Computed values

r²SCAN+rVV10 predicts that C12H16CaN12O16Rb2 [C2/m, #12] has a nearest neighbours (O–H) of 0.98 Å, a nearest neighbours (N–H) of 1.03 Å, a nearest neighbours (C–O) of 1.22 Å, a nearest neighbours (C–N) of 1.35 Å, a nearest neighbours (Ca–O) of 2.36 Å and a nearest neighbours (Rb–O) of 2.90 Å.